Calculated properties

We ran DFT-HSE06 on Ba3La6Co2Cu intermetallic (space group P-31m, No. 162) (remark: doubtful: the cell and its end members may not have kept one structure) and found that its mixing energy relative to BaLa2Co and BaLa2Cu in the P-3m1 structure is -33.82 meV per atom.